InAlPSb [Pmm2, no. 25], biaxially strained by -2% in the (001) plane by revPBE+D3(BJ) (remark: without LO-TO splitting) → highest optical phonon frequency at Γ 402 cm⁻¹
HfTiV2O8 [Pm, no. 6], biaxially strained by +1.6% in the (010) plane by DFT (PBEsol) → first-shell O bond distance (max.) 2.106 Å
CuZr [Cm], +1% biaxial strain in the (100) plane by DFT (PBE) → first-shell Zr bond distance (max.) 3.418 Å
MgZn3S4 [P3m1, no. 156] by DFT (PBEsol) → static dielectric constant κ 8.4